Computed values

At the LAK on r2SCAN geometries level, a Ga atom (with a share of the trapped electrons; neighbours O at 1.83, 1.87 and 1.90 Å; nearest metal Ga at 2.59 Å; 1.48 Å from the defect) at an O vacancy (charge 0; the missing O was bonded to 1 In and 2 Ga; nearest metals Ga at 1.5 Å, Ga at 1.5 Å, In at 2.3 Å, Ga at 2.7 Å and Ga at 3.5 Å) in amorphous indium gallium zinc oxide with an atomic ratio of In:Ga:Zn = 2:3:1 (remark: such values missed their lab check; a learned potential made the glass) shows a ⁷¹Ga quadrupolar coupling constant C_Q of 4.9 MHz and an electric field gradient asymmetry parameter of 0.86.
At the LAK on r2SCAN geometries level, a Ga atom (bonded to 4 O; 3.38 Å from the defect) at interstitial H (charge +1; as a hydroxyl; nearest metals Ga at 2.4 Å, Zn at 2.6 Å, Ga at 3.2 Å, In at 3.2 Å and Ga at 3.4 Å) in low-density non-crystalline InGaZnO4 (mass density 4.75 g/cm³) (remark: such values missed their lab check; a learned potential made the glass; includes a lasting rearrangement of the glass) shows a ⁷¹Ga quadrupolar coupling constant C_Q of -17.4 MHz.
According to HSE06 on r2SCAN geometries, a Ga atom (bonded to 4 O; 2.98 Å from the defect) at interstitial H (charge -1; as a hydroxyl; nearest metals Zn at 2.3 Å, Zn at 2.6 Å, Zn at 2.6 Å, In at 2.7 Å and Ga at 3.0 Å) in amorphous indium gallium zinc oxide with an atomic ratio of In:Ga:Zn = 5:1:3 (remark: such values missed their lab check; a learned potential made the glass; it may ionize in a larger cell; metals trap two of the electrons, and in HSE06 such forms are almost never as stable as charge +1) has a ⁷¹Ga quadrupolar coupling constant C_Q of -21.3 MHz.
According to DFT (r2SCAN), a Ga atom (bonded to 4 O at 1.80 to 1.87 Å) in amorphous indium gallium zinc oxide with an atomic ratio of In:Ga:Zn = 2:2:1 (defect-free, quenched sample 2) (remark: such values missed their lab check; a learned potential made the glass; the sign means little, as η is near 1) has a ⁷¹Ga quadrupolar coupling constant C_Q of 14.6 MHz and an electric field gradient asymmetry parameter of 0.92.
At the DFT (r2SCAN) level, a Ga atom (bonded to 4 O; 3.48 Å from the defect) at an O vacancy (charge +2; the missing O was bonded to 1 In and 2 Ga; nearest metals Ga at 2.3 Å, Ga at 2.4 Å, In at 2.4 Å, Ga at 3.1 Å and Ga at 3.1 Å) in amorphous In-Ga oxide (In:Ga = 2:1) (remark: such values missed their lab check; a learned potential made the glass; the structure isn't a minimum in HSE06; includes a lasting rearrangement of the glass) shows a ⁷¹Ga quadrupolar coupling constant C_Q of 18.6 MHz and an electric field gradient asymmetry parameter of 0.40.
According to r2SCAN with semicore states, a Ga atom (bonded to 4 O at 1.83 to 1.91 Å) in amorphous In-Ga-Zn oxide (In:Ga:Zn = 1:3:2) (defect-free, quenched sample 5) (remark: such values missed their lab check; a learned potential made the glass; the sign means little, as η is near 1) has a ⁷¹Ga quadrupolar coupling constant C_Q of -12.5 MHz.
According to LAK on r2SCAN geometries, a Ga atom (bonded to 4 O; 2.96 Å from the defect) at interstitial H (charge -1; as a hydroxyl; nearest metals Ga at 2.5 Å, Ga at 2.6 Å, Ga at 2.9 Å, Ga at 3.0 Å and Zn at 3.2 Å) in amorphous In-Ga-Zn oxide (In:Ga:Zn = 1:2:1) (remark: such values missed their lab check; a learned potential made the glass; metals trap two of the electrons, and in HSE06 such forms are almost never as stable as charge +1) has a ⁷¹Ga quadrupolar coupling constant C_Q of 18.5 MHz.
At the HSE06 on r2SCAN geometries level, a Ga atom (bonded to 5 O; to 4 O without the defect; 3.17 Å from the defect) at an O vacancy holding two H (charge +2; as one H on metal and a hydroxyl; the missing O was bonded to 1 In and 2 Ga; nearest metals Ga at 1.6 Å, Ga at 2.0 Å, In at 2.6 Å, Ga at 3.2 Å and Ga at 3.3 Å) in amorphous indium gallium zinc oxide with an atomic ratio of In:Ga:Zn = 1:4:1 (remark: such values missed their lab check; a learned potential made the glass) shows a ⁷¹Ga quadrupolar coupling constant C_Q of -21.3 MHz.
At the DFT (r2SCAN) level, a Ga atom (bonded to 4 O; 3.96 Å from the defect) at an O vacancy (charge 0; the missing O was bonded to 3 Ga; nearest metals Ga at 1.3 Å, Ga at 1.7 Å, Ga at 2.4 Å, Ga at 3.3 Å and Ga at 3.7 Å) in Ga2O3 (amorphous) (remark: such values missed their lab check; a learned potential made the glass) shows a ⁷¹Ga quadrupolar coupling constant C_Q of 22.6 MHz and an electric field gradient asymmetry parameter of 0.75.
At the LAK on r2SCAN geometries level, a Ga atom (bonded to 4 O; 2.52 Å from the defect) at interstitial H (charge -1; as a hydroxyl; nearest metals Zn at 2.3 Å, Ga at 2.3 Å, Ga at 2.5 Å, Ga at 3.2 Å and Zn at 3.3 Å) in a-Ga-Zn-O (cation ratio Ga:Zn = 1:1) (remark: such values missed their lab check; a learned potential made the glass; it may ionize in a larger cell; metals trap two of the electrons, and in HSE06 such forms are almost never as stable as charge +1; includes a lasting rearrangement of the glass) shows a ⁷¹Ga quadrupolar coupling constant C_Q of 29.3 MHz.
According to DFT (r2SCAN), a Ga atom (bonded to 4 O and 1 H; to 5 O without the defect; 1.93 Å from the defect) at an O vacancy holding one H (charge +1; as H on metal; the missing O was bonded to 2 In and 2 Ga; nearest metals Ga at 1.8 Å, Ga at 2.0 Å, In at 2.3 Å, In at 2.4 Å and Ga at 3.4 Å) in amorphous indium gallium zinc oxide with an atomic ratio of In:Ga:Zn = 4:1:1 (remark: such values missed their lab check; a learned potential made the glass) has a ⁷¹Ga quadrupolar coupling constant C_Q of 37.2 MHz and an electric field gradient asymmetry parameter of 0.15.
At the DFT (r2SCAN) level, a Ga atom (bonded to 4 O at 1.80 to 1.86 Å) in a-In-Ga-O (cation ratio In:Ga = 1:2) (defect-free, quenched sample 2) (remark: such values missed their lab check; a learned potential made the glass) shows a ⁷¹Ga quadrupolar coupling constant C_Q of 17.7 MHz and an electric field gradient asymmetry parameter of 0.42.
According to LAK on r2SCAN geometries, a Ga atom (neighbours O at 1.85, 1.86 and 1.88 Å; H at 1.70 Å; nearest metal Ga at 3.14 Å; 1.7 Å from the defect) at an O vacancy holding one H (charge +1; as H on metal; the missing O was bonded to 2 Ga and 1 Zn; nearest metals Ga at 1.8 Å, Ga at 2.1 Å, Ga at 3.2 Å, Zn at 3.4 Å and Zn at 3.4 Å) in amorphous indium gallium zinc oxide with an atomic ratio of In:Ga:Zn = 1:1:2 (remark: such values missed their lab check; a learned potential made the glass; includes a lasting rearrangement of the glass) has a ⁷¹Ga quadrupolar coupling constant C_Q of 16.3 MHz and an electric field gradient asymmetry parameter of 0.65.
At the r2SCAN with semicore states level, a Ga atom (bonded to 4 O at 1.83 to 1.87 Å) in a-Ga-Zn-O (cation ratio Ga:Zn = 2:1) (defect-free, quenched sample 2) (remark: such values missed their lab check; a learned potential made the glass) shows a ⁷¹Ga quadrupolar coupling constant C_Q of 17.6 MHz.
According to DFT (r2SCAN), a Ga atom (bonded to 4 O; to 5 O without the defect; 2.62 Å from the defect) at interstitial H (charge -1; as H on metal; nearest metals In at 1.7 Å, Ga at 2.6 Å, Zn at 2.7 Å, Ga at 2.8 Å and Zn at 3.1 Å) in amorphous indium gallium zinc oxide with an atomic ratio of In:Ga:Zn = 2:1:3 (remark: such values missed their lab check; a learned potential made the glass; usually not the lowest form at this charge; includes a lasting rearrangement of the glass) has a ⁷¹Ga quadrupolar coupling constant C_Q of 17.4 MHz and an electric field gradient asymmetry parameter of 0.71.
According to r2SCAN with semicore states, a Ga atom (bonded to 4 O at 1.83 to 1.93 Å) in a-Ga-Zn-O (cation ratio Ga:Zn = 1:5) (defect-free, quenched sample 1) (remark: such values missed their lab check; a learned potential made the glass; the sign means little, as η is near 1) has a ⁷¹Ga quadrupolar coupling constant C_Q of 15.0 MHz.
At the r2SCAN with semicore states level, a Ga atom (bonded to 5 O at 1.88 to 1.97 Å) in a-Ga-Zn-O (cation ratio Ga:Zn = 5:1) (defect-free, quenched sample 1) (remark: such values missed their lab check; a learned potential made the glass) shows a ⁷¹Ga quadrupolar coupling constant C_Q of 12.8 MHz.
According to LAK on r2SCAN geometries, a Ga atom (bonded to 6 O; 2.38 Å from the defect) at interstitial H (charge -1; as a hydroxyl; nearest metals Ga at 2.4 Å, Zn at 2.6 Å, In at 2.7 Å, Ga at 2.8 Å and In at 2.9 Å) in amorphous indium gallium zinc oxide with an atomic ratio of In:Ga:Zn = 3:2:1 (remark: such values missed their lab check; a learned potential made the glass; it may ionize in a larger cell; metals trap two of the electrons, and in HSE06 such forms are almost never as stable as charge +1) has a ⁷¹Ga quadrupolar coupling constant C_Q of 11.9 MHz.
According to DFT (r2SCAN), a Ga atom (bonded to 4 O at 1.80 to 1.87 Å) (the 2nd highest in coupling of 3 such) in a-Ga-Zn-O (cation ratio Ga:Zn = 1:2) (defect-free, quenched sample 2) (remark: such values missed their lab check; a learned potential made the glass) has a ⁷¹Ga quadrupolar coupling constant C_Q of -9.3 MHz and an electric field gradient asymmetry parameter of 0.49.
At the LAK on r2SCAN geometries level, a Ga atom (bonded to 4 O; to 5 O without the defect; 3.94 Å from the defect) at an O vacancy (charge +2; the missing O was bonded to 4 In; nearest metals In at 2.1 Å, In at 2.2 Å, In at 2.5 Å, In at 2.7 Å and Ga at 3.7 Å) in a-In-Ga-O (cation ratio In:Ga = 1:1) (remark: such values missed their lab check; a learned potential made the glass) shows a ⁷¹Ga quadrupolar coupling constant C_Q of -20.0 MHz.
According to LAK on r2SCAN geometries, a Ga atom (bonded to 4 O; 3.65 Å from the defect) at an O vacancy (charge 0; the missing O was bonded to 3 In; nearest metals In at 1.5 Å, In at 2.1 Å, In at 2.5 Å, Zn at 2.8 Å and Zn at 3.3 Å) in amorphous indium gallium zinc oxide with an atomic ratio of In:Ga:Zn = 4:2:3 (remark: such values missed their lab check; a learned potential made the glass) has a ⁷¹Ga quadrupolar coupling constant C_Q of 16.4 MHz.
According to DFT (r2SCAN), a Ga atom (bonded to 4 O at 1.81 to 1.88 Å) in amorphous In-Ga oxide (In:Ga = 3:1) (defect-free, quenched sample 3) (remark: such values missed their lab check; a learned potential made the glass) has a ⁷¹Ga quadrupolar coupling constant C_Q of 20.0 MHz and an electric field gradient asymmetry parameter of 0.15.